A Cᵢ center in 3C-SiC (3C polytype, charge +1, spin 1/2, about D2 symmetry) was studied in DD-PBE0 on HSE06 geometries, where its total net spin on carbon atoms equals 0.82 electrons and its total net spin on silicon atoms equals 0.17 electrons.